DFT results

HgInSbTe (R3m) by hybrid DFT (HSE06) → theoretical minimum direct band gap 0.20 eV, theoretical Eg^SOC 0.00 eV
ilmenite-type magnesium metastannate (R-3) by r2SCANh → theoretical minimum direct band gap 4.69 eV, D_calc 5.67 g cm⁻³, energy relative to the most stable decomposition products 11 meV atom⁻¹
Ag2ZnSiTe4 (I-4) by hybrid DFT (HSE06) → theoretical minimum direct band gap 1.56 eV, theoretical Eg^SOC 1.35 eV
Ag2BeSiTe4 (I-4) by hybrid DFT (HSE06) → theoretical minimum direct band gap 1.83 eV, theoretical Eg^SOC 1.50 eV
PbSb2O6-type CaSb2O6 (P-31m) by hybrid DFT (HSE06) → theoretical minimum direct band gap 5.12 eV
BiTeO4 (Cc) by HSE06+D3 → theoretical minimum direct band gap 4.04 eV, theoretical Eg^SOC 3.77 eV, D_calc 8.20 g cm⁻³, energy relative to the most stable decomposition products -14 meV atom⁻¹
ZnInAsTe (Pmn21) by hybrid DFT (HSE06) → theoretical minimum direct band gap 1.24 eV
cadmium fluorosulfate (CdS2O6F2) (R-3) by hybrid DFT (HSE06) → theoretical minimum direct band gap 7.36 eV